GaSc4N5 (I4/m, tetragonal) by DFT (PBEsol) -> volume 10.9 Å³ per atom
CuPt-ordered InGaSb2 (R3m, rhombohedral), -1% (11-20) biaxial strain by PET-OMat-S (machine-learned potential) -> volume 32.9 Å³ per atom
SrLi9Co2 (P6/mmm, hexagonal) by DFT (LDA) -> magnetic moment 0.21 μB per atom
tetragonal Nb4N3 by PET-OMat-S (machine-learned potential) -> volume 12.2 Å³ per atom